Simulation summary

With r2SCAN+rVV10, we obtain for Sb3S4 (space group No. 12) a volume of 25.3 Å³/atom.
With DFT (r2SCAN), we obtain for CaGaBr3 (space group No. 167) a volume of 33.1 Å³/atom.
With DFT (r2SCAN), we obtain for Cs5CBr4 (space group P-1) a volume of 40.8 Å³/atom.
Calculations on MoMn3AlAs4 (space group C2/m) with r2SCAN+rVV10 yield a volume of 17.0 Å³/atom.